Calculated properties

Task: estimate the r2SCAN result for an O atom (bonded to 2 Ga and 1 Zn; 2.70 Å from the defect) at interstitial H (charge +1; as a hydroxyl; nearest metals Zn at 2.4 Å, Zn at 2.5 Å, In at 2.7 Å, Ga at 2.7 Å and Zn at 2.8 Å) in amorphous InGaZnO4 quenched at 3 K/ps (remark: such values missed their lab check; a learned potential made the glass; includes a lasting rearrangement of the glass).
Answer: ¹⁷O C_Q 5.47 MHz and quadrupolar asymmetry parameter ηQ 0.80

Q: What does HSE06 on r2SCAN geometries give for an O atom (bonded to 2 In and 1 Zn at 1.87 to 2.32 Å) in amorphous 10:1:1 indium-gallium-zinc oxide (melt-quench model no. 1, without defects) (remark: such values missed their lab check; a learned potential made the glass)?
A: The ¹⁷O C_Q is 5.47 MHz.